Within PBEsol, In2GeCl6 (Fm-3m) is found to have a refractive index √ε_∞ (PBEsol) of 2.18 and a lowest phonon energy at the wavevector connecting the VBM and CBM of 2.6 meV.